First-principles data

formula, theory, result
a Σ3(111) grain boundary in Rh with H in hole 1, PET-MAD (a learned potential), mean segregation energy ΔE_seg per point defect -0.0287 eV; grain boundary excess energy -0.0259 J/m2; grain-boundary free volume 0.258 Å
Σ9(221) Cu with C_i at GB site 1, PET-MAD (a learned potential), mean segregation energy ΔE_seg per point defect -0.334 eV; grain boundary excess energy 0.596 J/m2; grain-boundary free volume 0.412 Å
"a Σ5 twist (100) grain boundary in Co, second form, with B in hole 1 and B in hole 2 and B in hole 3", PET-OMATPES (a learned potential), mean segregation energy ΔE_seg per point defect -2.14 eV; grain boundary excess energy -1.72 J/m2; grain-boundary free volume 0.603 Å
(20-21) GB in ruthenium missing its loosely packed atom, PET-MAD (a learned potential), mean segregation energy ΔE_seg per point defect -0.206 eV; grain-boundary free volume 0.643 Å
"a Σ5(210) grain boundary in Cu with O in hole 1, in a 2-fold cell", "LDA (VASP, on a learned potential's structure)", mean segregation energy ΔE_seg per point defect -1.27 eV; grain boundary excess energy 0.396 J/m2
a Σ19(331) grain boundary in Rh with H in hole 2 and Si for its tight atom, PET-MAD (a learned potential), mean segregation energy ΔE_seg per point defect -0.187 eV; grain-boundary free volume 1.06 Å
Σ5(210) copper grain boundary with carbon segregated to interstitial site 1 and sulfur to the compressed substitutional site, PET-MAD (a learned potential), mean segregation energy ΔE_seg per point defect -0.417 eV; grain boundary excess energy 0.0359 J/m2; grain-boundary free volume 1.57 Å
Σ27(115) Ir GB with P_i in cavity 1, PET-MAD (a learned potential), mean segregation energy ΔE_seg per point defect -1.93 eV; grain boundary excess energy 0.679 J/m2; grain-boundary free volume 0.628 Å
a (10-15) grain boundary in Ru with C in hole 2 and S for its tight atom, PET-MAD (a learned potential), mean segregation energy ΔE_seg per point defect -1.12 eV; grain-boundary free volume 0.576 Å
"a Σ5(210) grain boundary in Ir with H in hole 1 and H in hole 2, in a 2-fold cell", PET-MAD (a learned potential), mean segregation energy ΔE_seg per point defect -0.706 eV; grain-boundary free volume 0.474 Å
W Σ5(310) GB with interstitial B (site 1) in a 2× supercell, PET-MAD (a learned potential), mean segregation energy ΔE_seg per point defect -4.14 eV; grain boundary excess energy 0.0586 J/m2; grain-boundary free volume 0.413 Å
Σ9(221) Co with P_i at GB site 1, r2SCAN (our DFT code), mean segregation energy ΔE_seg per point defect -0.482 eV; grain boundary excess energy 0.87 J/m2
Σ5(210) CSL boundary in Mo decorated with C at interstice no. 3, PET-MAD (a learned potential), mean segregation energy ΔE_seg per point defect -2.17 eV; grain-boundary free volume 0.414 Å
a Σ13(320) grain boundary in Mo with S in hole 2 and its roomy atom taken out and S for its tight atom, PET-MAD (a learned potential), mean segregation energy ΔE_seg per point defect -2.28 eV; grain-boundary free volume 0.895 Å
Cu Σ3(111) GB with interstitial P at site 1, PET-MAD (a learned potential), mean segregation energy ΔE_seg per point defect 0.733 eV; grain boundary excess energy 2.15 J/m2; grain-boundary free volume 2.09 Å
Ir Σ3(111) GB with interstitial S at site 2, PET-MAD (a learned potential), mean segregation energy ΔE_seg per point defect -0.803 eV; grain-boundary free volume 1.90 Å
"a Σ5(310) grain boundary in Mo with its roomy atom taken out, in a 2-fold cell", PET-MAD (a learned potential), mean segregation energy ΔE_seg per point defect -0.964 eV; grain boundary excess energy 2.50 J/m2; grain-boundary free volume 0.334 Å
"a Σ5(210) grain boundary in Ir with O in hole 2 and F for its roomy atom and B for its tight atom, in a 2-fold cell", r2SCAN, mean segregation energy ΔE_seg per point defect -1.01 eV; grain boundary excess energy 0.153 J/m2; grain-boundary free volume 1.42 Å; specific resistance 0.9467 fΩ m²
"co-doped Ir Σ3(111) GB (F on the open host site, B on the compact host site, 2-fold cell)", PET-MAD (a learned potential), mean segregation energy ΔE_seg per point defect -0.852 eV; grain boundary excess energy -2.03 J/m2; grain-boundary free volume 1.74 Å
Σ11(113) iridium grain boundary with the atom at its largest-volume site removed, PET-MAD (a learned potential), mean segregation energy ΔE_seg per point defect -0.106 eV; grain boundary excess energy 2.42 J/m2; grain-boundary free volume 0.999 Å
Σ3(111) GB in Cu with S segregated to the large-volume substitutional site and the small-volume site left vacant in a 6-fold supercell, PET-MAD (a learned potential), mean segregation energy ΔE_seg per point defect -0.172 eV; grain boundary excess energy 0.436 J/m2; grain-boundary free volume 0.662 Å
"a Σ5(310) grain boundary in W with Cl in hole 1 and S for its roomy atom, in a 2-fold cell", r2SCAN, mean segregation energy ΔE_seg per point defect -2.61 eV; grain-boundary free volume 1.16 Å; specific resistance 1.894 fΩ m²
a Σ13(510) grain boundary in Mo with O in hole 1 and its tight atom taken out, PET-MAD (a learned potential), mean segregation energy ΔE_seg per point defect -2.38 eV; grain boundary excess energy 0.344 J/m2; grain-boundary free volume 0.467 Å
Σ27(115) cobalt grain boundary with silicon replacing the host atom at the crowded site, r2SCAN, mean segregation energy ΔE_seg per point defect -0.273 eV; grain-boundary free volume 0.736 Å